Computed values

When WRu₂ [I4₁/amd, no. 141] is calculated with r²SCAN, the density is 14.91 g/cm³, the energy above competing phases is 56 meV/atom, the cohesive energy is 6.84 eV/atom and the states at Fermi level is 0.72 per eV per atom. When TbPd₅Ga₂ [I4/mmm, no. 139] is calculated with r²SCAN, the density is 10.89 g/cm³, the energy above competing phases is 8 meV/atom and the states at Fermi level is 0.23 per eV per atom. We ran r²SCAN on LiEr₃Ir₂ [P3̄m1, no. 164] and found that its density is 12.52 g/cm³, its energy above competing phases is 3 meV/atom and its states at Fermi level is 0.45 per eV per atom. When Ca₂BeN₂ [P2₁/c, no. 14] is calculated with r²SCAN, the density is 2.73 g/cm³, the energy above competing phases is 102 meV/atom and the cohesive energy is 4.55 eV/atom. We ran r²SCAN on Sc5Hf [P-62m] (no spin) and found that its density is 4.61 g/cm³, its cohesive energy is 4.37 eV/atom and its states at Fermi level is 1.796 per eV per atom. We ran r²SCAN on ordered Hf₀.₈₇₅Zr₀.₁₂₅O₂ [I4̄m2, no. 119] and found that its density is 9.94 g/cm³, its energy above competing phases is 45 meV/atom and its cohesive energy is 7.74 eV/atom. We ran r2SCAN+U on V₇(PO₄)₆ [P1̄, no. 2] and found that its density is 3.72 g/cm³ and its energy above competing phases is 11 meV/atom. When Hf₅Ge₄ [Pnma, no. 62] is calculated with OFR2, the density is 11.93 g/cm³ and the states at Fermi level is 0.37 per eV per atom.